Computed values

BeZnSe<sub>2</sub> [I-42d, tetragonal], with the lattice vectors of BeCdSe<sub>2</sub> | HSE06 | calculated band gap: 2.89 eV
CuPt<sub>2</sub>Zn [I-4m2, tetragonal] | MS2 | density of states within about 0.2 eV of the Fermi energy: 0.647 states/eV per atom | Fermi velocity averaged over the Fermi surface: 4.098 10⁵ m/s